DFT results

Compound, System, Method, "S − ΣS(free reactants) at 298 K, 1 bar [J/(mol K)]", sum of Hirshfeld charges on the atoms of the first reactant [e]
Ga(C2H5)2(CH3O)···CH3OH precursor complex on the gas-phase protolysis pathway to Ga(C2H5)(CH3O)2 + C2H6, 2S+1 = 1, ωB97X-D3(BJ), -162.7, -0.17